First-principles data

| formula | symmetry | system | theory | strain energy [meV per atom] | mean in-plane stress (negative in compression) [GPa] |
|---|---|---|---|---|---|
| ordered Sn0.2Si0.8C | Imm2 | (001) plane strained biaxially by -0.5% | MACE-MPA-0 (machine-learned potential) | 0.590 | -1.637 |